DFT results

(001) intermetallic Ca₃Pt₄Ga₂ surface [C2/m, #12], 16.9 Å thick layer by PBEsol -> specific surface energy 1.05 J m⁻²
(111) Mg₆Si₂N surface [Fm3̄m, #225], 19.5 Å thick layer by LDA (remark: doubtful: it includes the strain energy of another functional's geometry) -> specific surface energy 0.84 J m⁻²
(010) intermetallic AuAg₄Al surface [Cmmm, #65], 12.5 Å thick layer by HSE06 (remark: doubtful: it includes the strain energy of another functional's geometry) -> specific surface energy 0.96 J m⁻²
CaZrP2 [R3m], (11-20) surface, 9.4 Å film by r²SCAN+SOC (remark: doubtful: it includes the strain energy of another functional's geometry) -> specific surface energy 1.21 J m⁻²
scandium palladium germanide Sc₃PdGe₃ [C2/m, #12], (100)-oriented surface, 9.5 Å thick layer by r²SCAN+rVV10 -> specific surface energy 1.72 J m⁻²
(110) intermetallic Ru₂RhAl₃ surface [P4/mmm, #123], 4.2 Å thick layer by r²SCAN+D3(BJ) -> specific surface energy 2.87 J m⁻²
indium aluminum arsenide In₂AlAs₃ [C2, #5], (100)-oriented surface, 6.3 Å thick layer by HSE12 (remark: doubtful: it includes the strain energy of another functional's geometry) -> specific surface energy 0.71 J m⁻²
(010) RhAsTe surface [P2₁/c, #14], 9.3 Å thick layer by PBEsol -> specific surface energy 1.15 J m⁻²
(110) intermetallic Hf₂TiNi surface [P4/mmm, #123], 6.6 Å thick layer by SG4 (remark: doubtful: it includes the strain energy of another functional's geometry) -> specific surface energy 1.98 J m⁻²
yttrium gallium selenide YGaSe₂ [R3̄m, #166], (112̄0)-oriented surface, 6.0 Å thick layer by HSE06 -> specific surface energy 0.74 J m⁻²
FeCo5Pd2 [P3m1], (11-20) surface, 3.8 Å film by MACE-MPA-0 (machine-learned potential) -> specific surface energy 2.08 J m⁻²
(100) intermetallic SrZnGa surface [Imm2, #44], 9.2 Å thick layer by r²SCAN+SOC (remark: doubtful: it includes the strain energy of another functional's geometry) -> specific surface energy 0.92 J m⁻²
gold gallium sulfide AuGaS₂ [Cc, #9], (010)-oriented surface, 16.8 Å thick layer by HISS (remark: doubtful: it includes the strain energy of another functional's geometry) -> specific surface energy 0.30 J m⁻²
(110) ordered Mg₂In₂.₅Ga₀.₅ surface [P4/mmm, #123], 9.1 Å thick layer by HSE06 (remark: doubtful: it includes the strain energy of another functional's geometry) -> specific surface energy 0.60 J m⁻²
K2AuAgO4 [Amm2], (010) surface, 4.3 Å film by r²SCAN+D3(BJ)-ATM (remark: doubtful: it includes the strain energy of another functional's geometry) -> specific surface energy 0.27 J m⁻²
MgSc4AgZn2 [R-3m], (11-20) surface, 7.2 Å film by MACE-MPA-0 (machine-learned potential) -> specific surface energy 1.11 J m⁻²
(110) intermetallic Pd₂AuBi surface [Fm3̄m, #225], 9.3 Å thick layer by r²SCAN+SOC -> specific surface energy 0.73 J m⁻²
Mg3Au2Zn4 [C2/m], (010) surface, 8.5 Å film by HSE06 (remark: doubtful: it includes the strain energy of another functional's geometry) -> specific surface energy 0.97 J m⁻²
(010) intermetallic CaLaNiCu surface [Amm2, #38], 3.9 Å thick layer by vdW-DF-cx (remark: doubtful: it includes the strain energy of another functional's geometry) -> specific surface energy 1.26 J m⁻²
hafnium niobium nitride Hf₃NbN₄ [R3̄m, #166], (112̄0)-oriented surface, 4.7 Å thick layer by PET-OMat-S (machine-learned potential) -> specific surface energy 2.30 J m⁻²
(110) intermetallic YScCu₂ surface [P4/mmm, #123], 4.7 Å thick layer by PBEsol -> specific surface energy 1.24 J m⁻²
(110) NbTiCN surface [I4₁md, #109], 9.2 Å thick layer by r²SCAN+SOC (remark: doubtful: it includes the strain energy of another functional's geometry) -> specific surface energy 3.02 J m⁻²
(100) intermetallic Mg₃La₂Co₂ surface [C2/m, #12], 14.9 Å thick layer by PBEsol -> specific surface energy 0.74 J m⁻²
(001) ordered K₀.₅Li₀.₅CuBr₂ surface [I222, #23], 8.3 Å thick layer by vdW-DF3-opt2 (remark: doubtful: it includes the strain energy of another functional's geometry) -> specific surface energy 0.17 J m⁻²
(100) intermetallic Nb₅Au surface [Cmmm, #65], 4.6 Å thick layer by SevenNet-l3i5 (machine-learned potential) -> specific surface energy 1.48 J m⁻²
Nb2Cu [I4/mcm], (101) surface, 9.5 Å film by CHGNet 0.3.0 (machine-learned potential) -> specific surface energy 1.70 J m⁻²
(100) CuAsSe surface [Pnma, #62], 5.8 Å thick layer by r2SCAN -> specific surface energy 0.38 J m⁻²
(112̄0) intermetallic Nb₂Ru surface [P3̄m1, #164], 4.5 Å thick layer by MS-PBEl (remark: doubtful: it includes the strain energy of another functional's geometry) -> specific surface energy 2.40 J m⁻²
(101̄0) SnPbSSe surface [R3̄m, #166], 6.0 Å thick layer by rSCAN (remark: doubtful: it includes the strain energy of another functional's geometry) -> specific surface energy 0.31 J m⁻²
hafnium niobium titanium oxide HfNbTi₂O₈ [Cmmm, #65], (010)-oriented surface, 10.0 Å thick layer by SevenNet-l3i5 (machine-learned potential) -> specific surface energy 0.54 J m⁻²
Pb4CdTe5 [C2/m], (100) surface, 3.9 Å film by PBEsol -> specific surface energy 0.38 J m⁻²
(110) intermetallic FeRh₅Pt₄ surface [P4/mmm, #123], 7.7 Å thick layer by PBEsol (remark: not the ground state) -> specific surface energy 2.55 J m⁻²